First-principles data

formula & space group & method & computed bandgap [eV] \\
\hline
GaNbO$_4$ (gallium orthoniobate) & I4$_1$md, #109 & HSE & 3.45 \\
InHf$_4$N$_4$ & I4/m, #87 & HSE & 0.00 \\